{"formula": "Mo adatom on Hf(0001)", "xc": "PBEsol", "remark": "functionals disagree on its spin", "shortest distance to an Hf atom at the most stable adsorption site [Å]": 2.53, "adatom height at the lowest-energy site, relative to the outermost atom of the clean surface [Å]": 1.70, "unsigned Hirshfeld spin moment of the adatom in its ground-state adsorption site [μ_B]": 0.00}